At the MS-B86bl level, Ba<sub>2</sub>IrO<sub>4</sub> (space group I4/mmm, tetragonal) (+2% biaxial strain in the (001) plane) shows a mean density of states in a window of roughly ±0.2 eV centred on E<sub>F</sub> of 0.603 states/eV per atom, an elastic strain energy of 9.228 meV per atom and an average in-plane normal stress (+ tensile, − compressive) of 4.558 GPa. At the r2SCAN+SOC level, Sr<sub>2</sub>PdPtAu<sub>2</sub>Al<sub>4</sub> (space group Amm2, orthorhombic) (on the lattice of Ca2PdPtAu2Al4) shows a mean density of states in a window of roughly ±0.2 eV centred on E<sub>F</sub> of 0.459 states/eV per atom. At the HISS level, HfRhAgSn (space group F-43m) shows a mean density of states in a window of roughly ±0.2 eV centred on E<sub>F</sub> of 0.132 states/eV per atom, a single-crystal elastic constant C11 of 160.8 GPa, a single-crystal elastic constant C12 of 166.7 GPa and a single-crystal elastic constant C44 of 72.52 GPa. According to r2SCAN, purple plague (AuAl2) (space group Fm-3m) (+3% shear strain between [001] and [110]) has a mean density of states in a window of roughly ±0.2 eV centred on E<sub>F</sub> of 0.293 states/eV per atom, an avg. Fermi velocity v<sub>F</sub> of 11.01 10⁵ m/s, an elastic strain energy of 2.428 meV per atom and a tangential stress of 1.541 GPa. According to MS1, Cu5SnSi (space group P4/mmm) (-2% uniaxial strain along [110]) has a mean density of states in a window of roughly ±0.2 eV centred on E<sub>F</sub> of 0.278 states/eV per atom. At the PBEsol level, Ti<sub>4</sub>C<sub>5</sub> (space group I4/m, tetragonal) (on the lattice of Ti4N5) shows a mean density of states in a window of roughly ±0.2 eV centred on E<sub>F</sub> of 0.359 states/eV per atom. At the r2SCAN level, VMn<sub>2</sub>Si (space group P4/mmm, tetragonal) (remark: doubtful) shows a mean density of states in a window of roughly ±0.2 eV centred on E<sub>F</sub> of 0.566 states/eV per atom, an avg. Fermi velocity v<sub>F</sub> of 3.568 10⁵ m/s, a spin polarization P close to the Fermi level of -11.38 % and a largest local magnetic moment (spin contribution) of 2.498 μ_B. According to r2SCAN+rVV10, Co<sub>3</sub>PtGe<sub>4</sub> (space group C2/m, monoclinic) has a mean density of states in a window of roughly ±0.2 eV centred on E<sub>F</sub> of 0.403 states/eV per atom. At the PBEsol level, Pt7Pb (space group Fm-3m) (-1% biaxial strain in the (110) plane) (remark: doubtful: the average over energy may be far from the value at the Fermi level itself, and can even change the other way) shows a mean density of states in a window of roughly ±0.2 eV centred on E<sub>F</sub> of 1.122 states/eV per atom. According to rMS-RPBEl, Mn<sub>3</sub>Al<sub>5</sub> (space group P4/mmm, tetragonal) has a mean density of states in a window of roughly ±0.2 eV centred on E<sub>F</sub> of 0.397 states/eV per atom, a spin polarization P close to the Fermi level of -79.61 % and a largest local magnetic moment (spin contribution) of 1.544 μ_B. At the r2SCAN+SOC level, Hf2CoIr2NiAl2 (space group P-4m2) shows a mean density of states in a window of roughly ±0.2 eV centred on E<sub>F</sub> of 0.410 states/eV per atom, a largest local magnetic moment (spin contribution) of 1.423 μ_B and a largest magnitude of the atomic orbital moment μ<sub>L</sub> of 0.032 μ_B. According to HSE06, Ag (-0.75% biaxial strain in the (111) plane) has a mean density of states in a window of roughly ±0.2 eV centred on E<sub>F</sub> of 0.237 states/eV per atom and an avg. Fermi velocity v<sub>F</sub> of 16.11 10⁵ m/s. According to LDA, SnSi<sub>8</sub>C (space group R3m, rhombohedral) (remark: doubtful) has a mean density of states in a window of roughly ±0.2 eV centred on E<sub>F</sub> of 0.122 states/eV per atom. According to TPSS, Fe<sub>4</sub>TiSi<sub>3</sub> (space group P4/mmm, tetragonal) has a mean density of states in a window of roughly ±0.2 eV centred on E<sub>F</sub> of 0.218 states/eV per atom. At the PBEsol level, Cr3Ir (space group Pm-3n) (at 5 GPa) shows a mean density of states in a window of roughly ±0.2 eV centred on E<sub>F</sub> of 1.430 states/eV per atom. According to HSE06, Fe7Pd (space group I4/mmm) (remark: doubtful: it relaxed to a cell whose proportions differ from the given one's by over 8%) has a mean density of states in a window of roughly ±0.2 eV centred on E<sub>F</sub> of 0.208 states/eV per atom, a spin polarization P close to the Fermi level of 12.84 % and a largest local magnetic moment (spin contribution) of 3.362 μ_B.